First-principles data

Calculations on the O interstitial near the SiO₂/Si(001) interface (model 3) (bonded to 2 Si (charge 0) or 2 Si (charge -2), 0.1 Å into Si from interface 1) with TASK (remark: one site in one model; its rebonding leaves an atom further out short of a bond; the same calculation in HSE06 missed its lab check) yield a disproportionation energy U_eff for 2 D^q → D^(q+1) + D^(q−1), q = -1 of -2.86 eV.
With DD-PBE0, we obtain for interstitial oxygen in amorphous gallium zinc oxide (Ga:Zn = 1:2) (at a site where it rests at charge 0 as a peroxide ion, with O bonded to Ga at 1.97 Å, Zn at 2.29 Å, and O bonded to Zn at 2.05 Å, Ga at 2.11 Å, Zn at 2.21 Å) (remark: a learned potential made the glass; not checked against measurements, and a related check on crystals missed; a single hole may be bound too weakly; one site in one model) a correlation energy U of -1.29 eV.
Calculations on Si on C's site near the interface of SiO2 on the polar faces of 4H-SiC (model 3) (5.8 Å into the 4H-SiC from interface 2, the C face, (000-1), of 4H-SiC against SiO2, at a site bonded to 4 Si) with HISS (remark: one site in one model; the same calculation in HSE06 missed its lab check) yield a disproportionation energy U_eff for 2 D^q → D^(q+1) + D^(q−1), q = +1 of 0.69 eV.
Calculations on O-vacancy defect near the interface of an amorphous ZrO₂ film on amorphous Al₂O₃ (a-ZrO₂ side, 3.2 Å from interface 1, site with 3 Zr nearest neighbors) with HISS (remark: one site in one model; a lower structure may be missing; the same calculation in HSE06 missed its lab check) yield a disproportionation energy U_eff for 2 D^q → D^(q+1) + D^(q−1), q = +1 of -0.07 eV.
With TASK, we obtain for N on O's site near the interface of SiO2 on the polar faces of GaN (1.3 Å into the amorphous SiO2 from interface 1, the Ga face, (0001), of GaN against SiO2, at a site bonded to 1 Ga + 1 Si) (remark: one site in one model; includes a wider rearrangement of the stack; the same calculation in HSE06 missed its lab check) a disproportionation energy U_eff for 2 D^q → D^(q+1) + D^(q−1), q = +1 of 0.89 eV.
Calculations on interstitial O near the interface of amorphous HfO2 on amorphous In3GaZn2O8 (5.9 Å into the amorphous HfO2 from interface 1, bonded to 2 Hf + 1 O at charge +2, bonded to 3 Hf at charge -2) with HISS (remark: one site in one model; includes a wider rearrangement of the stack; the defect moves or rebonds away from this site; not converged with the cell's size; its depth differs with its charge; the same calculation in HSE06 missed its lab check) yield a disproportionation energy U_eff for 2 D^q → D^(q+1) + D^(q−1), q = -1 of -0.72 eV.
With r²SCAN, we obtain for interstitial H near the interface of Si3N4 on Si(111) (0.6 Å into the amorphous Si3N4 from interface 1, bonded to 1 N at charge +1, bonded to 1 Si at charge -1) (remark: one site in one model; its rebonding leaves an atom further out short of a bond; the same calculation in HSE06 missed its lab check) a disproportionation energy U_eff for 2 D^q → D^(q+1) + D^(q−1), q = 0 of -0.74 eV.
With HISS, we obtain for a Ga vacancy near the interface of Si3N4 on the polar faces of Al0.25Ga0.75N (0.7 Å into the Al0.25Ga0.75N from interface 1, the metal face, (0001), of Al0.25Ga0.75N against Si3N4, at a site bonded to 4 N) (remark: one site in one model; the same calculation in HSE06 missed its lab check) a disproportionation energy U_eff for 2 D^q → D^(q+1) + D^(q−1), q = -1 of 0.64 eV and a disproportionation energy U_eff for 2 D^q → D^(q+1) + D^(q−1), q = -2 of 0.53 eV.
Calculations on interstitial H near the interface of orthorhombic Hf0.5Zr0.5O2(100) on amorphous SiO2 (6.2 Å into the orthorhombic Hf0.5Zr0.5O2 from interface 2, bonded to 1 O at charge +1, bonded to 1 Hf + 1 Zr at charge -1) with r²SCAN (remark: one site in one model; the H stays a proton, with its electrons on the stack's own atoms; its depth differs with its charge; the same calculation in HSE06 missed its lab check) yield a disproportionation energy U_eff for 2 D^q → D^(q+1) + D^(q−1), q = 0 of -2.69 eV.
With r²SCAN, we obtain for an H atom in an interstitial position near the boundary between monoclinic HfO₂(001) and amorphous SiO₂ (0.2 Å from interface 2 in a-SiO₂, bonded to 1 O for q = +2 and to 1 Hf + 1 Si for q = -1) (remark: one site in one model; includes a wider rearrangement of the stack; its rebonding leaves an atom further out short of a bond; the H stays a proton, with its electrons on the stack's own atoms; the same calculation in HSE06 missed its lab check) a disproportionation energy U_eff for 2 D^q → D^(q+1) + D^(q−1), q = +1 of 4.83 eV and a disproportionation energy U_eff for 2 D^q → D^(q+1) + D^(q−1), q = 0 of -1.07 eV.
Calculations on interstitial Si near the interface of SiO2 on Si3N4 (2.3 Å into the amorphous Si3N4 from interface 1, bonded to 2 N at charge +2, bonded to 1 N + 3 Si at charge -2) with HISS (remark: one site in one model; includes a wider rearrangement of the stack; its rebonding leaves an atom further out short of a bond; the same calculation in HSE06 missed its lab check) yield a disproportionation energy U_eff for 2 D^q → D^(q+1) + D^(q−1), q = 0 of 0.42 eV.
With r²SCAN, we obtain for interstitial H near the interface of SiO2 on the polar faces of Al0.25Ga0.75N (2.6 Å into the Al0.25Ga0.75N from interface 2, the N face, (000-1), of Al0.25Ga0.75N against SiO2, bonded to 1 N at charge +1, bonded to 3 Al at charge -1) (remark: one site in one model; the H stays a proton, with its electrons on the stack's own atoms; its depth differs with its charge; the same calculation in HSE06 missed its lab check) a disproportionation energy U_eff for 2 D^q → D^(q+1) + D^(q−1), q = 0 of -1.28 eV.
Calculations on an As vacancy near the interface of In₀.₅Al₀.₅As strained in-plane to the In₀.₅Ga₀.₅As(001) lattice (6.6 Å deep in In₀.₅Ga₀.₅As from interface 1, site coordinated by 2 Ga and 2 In) with TASK (remark: one site in one model; not converged with the cell's size; the same calculation in HSE06 missed its lab check) yield a disproportionation energy U_eff for 2 D^q → D^(q+1) + D^(q−1), q = 0 of 0.00 eV and a disproportionation energy U_eff for 2 D^q → D^(q+1) + D^(q−1), q = -1 of 0.43 eV.
Calculations on oxygen interstitial close to the amorphous Al₂O₃/amorphous InGaZn₄O₇ interface (0.7 Å into the amorphous Al2O3 from interface 1, bonded to 1 Al + 3 Zn at charge +1, bonded to 1 Al + 1 Ga + 1 Zn at charge -2) with TASK (remark: one site in one model; the defect moves or rebonds away from this site; not converged with the cell's size; the same calculation in HSE06 missed its lab check) yield a disproportionation energy U_eff for 2 D^q → D^(q+1) + D^(q−1), q = -1 of 0.61 eV.
Calculations on N-on-O substitutional defect near the amorphous Al₂O₃/amorphous In₃GaZn₂O₈ heterointerface (2.4 Å deep in the a-In₃GaZn₂O₈ layer measured from interface 1, bonded to 2 Ga and 1 Zn) with HISS (remark: one site in one model; includes a wider rearrangement of the stack; not converged with the cell's size; the same calculation in HSE06 missed its lab check) yield a disproportionation energy U_eff for 2 D^q → D^(q+1) + D^(q−1), q = +3 of -0.68 eV, a disproportionation energy U_eff for 2 D^q → D^(q+1) + D^(q−1), q = +2 of 0.73 eV, a disproportionation energy U_eff for 2 D^q → D^(q+1) + D^(q−1), q = +1 of -0.95 eV and a disproportionation energy U_eff for 2 D^q → D^(q+1) + D^(q−1), q = 0 of 1.22 eV.
With r²SCAN, we obtain for hydrogen interstitial close to the amorphous La₂O₃/amorphous HfO₂ interface (on the a-La₂O₃ side, 6.3 Å from interface 2, bonds: 1 O at charge +1, 4 La at charge -1) (remark: one site in one model; the H stays a proton, with its electrons on the stack's own atoms; its depth differs with its charge; the same calculation in HSE06 missed its lab check) a disproportionation energy U_eff for 2 D^q → D^(q+1) + D^(q−1), q = 0 of -1.93 eV.